First-principles data

With rev-vdW-DF2, we obtain for N-precovered Ir(111) (5.8 N per nm²) with adsorbed CN (surface cell area 1.03 nm²) (remark: this method missed its lab check on clean surfaces) an E$_{f}$ [CH$_{4}$(g)/NH$_{3}$(g)/H$_{2}$(g) reference] of 2.71 eV and a change in adsorption energy relative to the clean surface (positive = weaker binding) of 0.31 eV.